First-principles data

acid dissociation C₁₀H₁₇N₂O₈⁺ ⇌ C₁₀H₁₆N₂O₈ + H⁺ in water, ligand, in any protonation state: ethylenediaminetetraacetate by r2SCAN-D4/SMD//B3LYP-D4 with 12 explicit outer waters (remark: the method's mean absolute error on like measurements is 2.0 log units) => pKa at 25 °C 2.5
the aqueous equilibrium [Bi(H2O2)(OH)(H2O)4]²⁺ ⇌ [Bi(HO2)(OH)(H2O)3]⁺ + H2O + H⁺, ligand, in any protonation state: peroxide by ωB97M-V/SMD//B3LYP-D4 with 12 explicit outer waters (remark: this method missed its lab check; the method's mean absolute error on like measurements is 1.6 log units) => pKa at 25 °C 2.5, standard Gibbs energy of reaction at 25 °C 14.5 kJ/mol
reaction [YCl₂(H₂O)₆]⁺ ⇌ [YCl₂(OH)(H₂O)₄] + H₂O + H⁺ in aqueous solution by PBE0-D3(BJ)/SMD//B3LYP-D4 with no outer waters and a literature proton hydration energy (remark: the same calculation in ωB97M-V/SMD missed its lab check; the method's mean absolute error on like measurements is 4.1 log units) => pKa at 25 °C 9.7
H⁺ release from aqueous [Ru(C₃H₂O₄)(H₂O)₄]⁺ to form dissolved [Ru(C₃H₂O₄)(OH)(H₂O)₃], ligand, in any protonation state: malonate by r2SCAN-D4/SMD//B3LYP-D4 with 12 explicit outer waters (remark: the same calculation in ωB97M-V/SMD missed its lab check; the method's mean absolute error on like measurements is 2.6 log units) => pKa at 25 °C 3.7